Ca3Pt2Zn9 (No. 71) was studied in r2SCAN meta-GGA, where its interband contribution to ε_2 at 0.5 eV equals 97, its interband contribution to ε_2 at 0.75 eV equals 70, its interband contribution to ε_2 at 1 eV equals 41, its interband contribution to ε_2 at 1.25 eV equals 32, its interband contribution to ε_2 at 1.5 eV equals 22 and its interband contribution to ε_2 at 2 eV equals 13.